DFT results

| Formula | Symmetry | Theory | Incompressibility [GPa] |
|---|---|---|---|
| Ca1 Cd1 Hf1 O6 Pb1 | R3, no. 146 | DFT-r2SCAN | 135 |
| Lu3ScCr6O24 | C2 | DFT-r2SCAN | 78 |
| Pd3Al5 | R-3m | DFT-r2SCAN | 131 |
| F1 O3 V1 Zn1 | Pca21, no. 29 | r²SCAN+rVV10 | 152 |
| As3 Cs1 Zr2 | P-3m1, no. 164 | DFT-r2SCAN | 58 |
| As8 Co1 Li6 O24 | C2, no. 5 | r²SCAN+U | 59 |
| BaLaBiZnO6 | Pc | DFT-r2SCAN | 128 |
| Ir1 Ni1 O6 Sr2 | P21/c, no. 14 | r²SCAN+U | 151 |